Simulation summary

At the PBE0 level, PdS2Tl2 [Cmc21, orthorhombic] shows a calculated minimum vertical band gap of 1.486 eV.